First-principles data

Ba₈RhAu₄ [R3̄m, No. 166], neutral Rh(Au) (site 1 of 2), 26-atom supercell, elemental reference states
functional: PBEsol
formation energy: 1.73 eV

Y₅HfN₆ [C2/m, No. 12], neutral V(Y) (site 1 of 3), 36-atom supercell, elemental reference states
functional: r²SCAN
formation energy: 4.62 eV